pristine GaN(10-10) surface with −3.0% strain applied in the surface plane, neutral O atom on N's site, surface cell area 1.24 nm² by HSE06-D3(BJ)//r2SCAN+rVV10 (remark: r2SCAN+rVV10 missed its lab check; the dopant has lost some of that site's bonds; the reference has a trapped carrier, so it depends on that one's depth) → segregation energy from the 6th to the 3rd atomic layer, negative if favorable -0.71 eV